DFT results

Crystal	System	Functional	Remark	Intensity-weighted mean harmonic frequency [cm-1]
SiO2(101) (α-cristobalite, 4.9 single silanols/nm²)	band of the Si-O stretch of OH bonded to Si (mixed with the bend of OH bonded to Si; motion of the slab's own bonds; 6 modes per cell) at the reacting site before the step O-H* + HfCp(NMe2)3 → O-Hf(C5H5)(NMe2)2* + HNMe2, cell area 1.6 nm²	GGA-PBEsol	such values missed their lab check in r2SCAN+rVV10	906